Calculated properties

GeBrF [Pna2₁] | r²SCAN | bulk modulus 9 GPa
In₆Ga₄Te₂₅ [I4̄] | r2SCAN+rVV10 | bulk modulus 23 GPa
RbLi₂ErCl₆ [P312] | r2SCAN+rVV10 | bulk modulus 18 GPa
Ta2V4O9 [C2/c] | r2SCAN+U | bulk modulus 168 GPa